First-principles data

Task: estimate the r2SCAN+rVV10 result for HfO2 (polar orthorhombic Pca2₁) doped with Ca on 6.25% of the cation sublattice and charge-balanced by vacancies on 3.12% of O sites (Hf30Ca2O62 SQS (one configuration), (111) film strained biaxially by -2%, collective polarization reversal, anions crossing the cation planes, Pbcm-mediated) (remark: not checked against measurements).
Answer: switching barrier 140.1 meV per formula unit, energy of the reversed state relative to the start, with the dopants left in place 0.9 meV per formula unit, spontaneous polarization (half the charge switched along c) 63.6 μC/cm² and spontaneous polarization (normal to the film) 37.8 μC/cm²

Q: What does HISS give for the P–P complex (P_{Ge}–P_{Ge}) in diamond-cubic germanium (space group Fd-3m) (overall spin moment 0 μB when the defect charge is +2, 1 μB when it is +1) (remark: the pair isn't bound at some charges; from an extrapolated curve; such barriers missed their lab check, and real ones can be far lower)?
A: The classical capture barrier from the configuration-coordinate curves (electron capture at charge +2) is 0.09 eV, the Marcus capture barrier (electron capture at charge +2) is 0.03 eV and the Marcus capture barrier (hole capture at charge +1) is 0.01 eV.

Q: What does r²SCAN give for an O atom (bonded to 4 Zn; 3.15 Å from the defect) at an O vacancy holding two H (charge +2; as one H on metal and a hydroxyl; the missing O was bonded to 2 In and 2 Zn; nearest metals Zn at 1.9 Å, Zn at 1.9 Å, In at 2.6 Å, In at 2.9 Å and Zn at 3.3 Å) in amorphous ternary oxide containing indium and zinc in a mole ratio of 1 to 5 (remark: not checked against measurements; a learned potential made the glass; without the cell's charged background, about 0.2 eV higher per unit of positive charge; with the core hole its sign may differ)?
A: The initial-state O 1s binding-energy shift (relative to its element's mean in the defect-free film) is -0.17 eV and the initial-state O 1s binding-energy shift (relative to the same atom without the defect) is -0.20 eV.

Q: What does r²SCAN give for substitutional Hf on the Nb site in niobium nitride (space group P-6m2)?
A: The Bader charge of Hf is 1.90 e, the magnetic moment of Hf is 0 μB, the relaxation volume is 1.7 Å³, the shortest Hf-N distance is 2.25 Å and the shortest Hf-Nb distance is 2.89 Å.

Task: estimate the TASK result for O_i point defect near the interface of a-HfO2 on a-In2O3 (1.7 Å into the amorphous HfO2 from interface 2, bonded to 2 In + 1 O at charge +2, bonded to 2 Hf + 1 In at charge -2) (remark: one site in one model; a metastable level in HSE06; not converged with the cell's size; its depth differs with its charge; the same calculation in HSE06 missed its lab check).
Answer: transition level above valence band of amorphous In2O3 (+2/+1) 0.82 eV and transition level above valence band of amorphous In2O3 (+1/0) 0.57 eV

Q: What does optB88-vdW on rev-vdW-DF2 geometries give for an ordered monolayer of the alkyne C14H26 (R-C≡CH → RCC* + ½ H2, R = dodecyl) on unmodified gold (111) (coverage 5.49 molecules nm⁻², 2 per surface cell) (remark: not checked against measurements; noisy by about 0.05 eV; without the herringbone reconstruction)?
A: The work function of the uncoated surface is 5.49 eV.

Q: What does HSE06 ΔSCF on r2SCAN+rVV10 geometries give for a Cl atom (bonded to Hf of the surface; accepting an H bond from O; Cl-surface Hf 2.56 Å) of reacted Si2Cl6 (split into Cl4Si2 (on O) and 2 × Cl (on Hf)) on hydroxylated monoclinic (-111) HfO2 with surface densities of 2.3 × 10¹⁴ cm⁻² terminal OH, 2.3 × 10¹⁴ cm⁻² bridging OH and 2.3 × 10¹⁴ cm⁻² H2O (surface coverage 0.76 nm⁻²) (remark: its lab check passed, but had no case like this; other products may be lower)?
A: The core-level Cl 2p3/2 binding energy (from the vacuum level of the adsorbate-free surface, calibrated to one measured line) is 202.61 eV.

Task: estimate the DD-r2SCAN result for the Hf–N complex (Hf_{Al}–N_{O}) in theta-alumina (most stable configuration of each charge state) (remark: not checked against measurements).
Answer: relaxation volume (charge 0) 13.1 Å³, slope of the formation energy with tensile biaxial strain in the (001) plane (charge 0) -298 meV/% and slope of the formation energy with tensile strain under uniaxial stress along [100] (charge 0) -86 meV/%

Task: estimate the rev-vdW-DF2 result for single Zr atom on free-standing monolayer 1H-TaS2 with one S of the top layer substituted by O (remark: the same calculation in r2SCAN+rVV10 missed its lab check).
Answer: binding energy (at its deepest site, against the free atom, positive if bound) 8.03 eV, energy relative to the free atom (at the transition state for passing through) -4.43 eV, energy relative to bulk Zr (at its deepest site) -1.68 eV, energy relative to bulk Zr (at the transition state for passing through) 1.92 eV, energy relative to an adatom on the pristine sheet (at its deepest site) -0.55 eV and energy relative to an adatom on the pristine sheet (at the transition state for passing through) 3.05 eV

Task: estimate the binary-encounter-Bethe (BEB) theory on G0W0 levels//ωB97X-D3(BJ) result for gaseous In(SiCl3)Cl2 (name: dichloro(trichlorosilyl)indium) (remark: not checked against measurements).
Answer: electron energy at the peak of the ionization cross section 70 eV

Q: What does rev-vdW-DF2 give for an ordered monolayer of the carboxylic acid C19H38O2 (R-COOH → RCOO* + H*, R = octadecyl, H* on a surface anion) on clean rutile TiO2 (110) surface (coverage 3.49 molecules nm⁻², 2 per surface cell) (remark: this kind of calculation missed its lab check; sensitive to the slab's thickness; such changes were mostly too negative)?
A: The change in work function on coating (the step in the vacuum level, with no band bending) is -1.31 eV.

Q: What does r2SCAN on HSE06 geometries give for the B–F complex (B_{Si}–F_{O}) in sinoite (disilicon dinitride oxide) (charge -1, spin 1/2, about C1 symmetry, nucleus: Si with 1 F at 1.69 Å and 3 N at 1.79 to 1.91 Å, with the most spin) (remark: this charge is never the stable one)?
A: The net spin on the atom (in its Voronoi cell) is 0.546 electrons.